First-principles data

orthorhombic Li3PSe2S2 (Fmm2), superlattice with 1/1 periodicity by PBE => average distance d_avg from S to the 4 nearest atoms 2.383 Å